In2SnTe3 (P3m1) by r²SCAN+rVV10 => net moment 0.0 μB per atom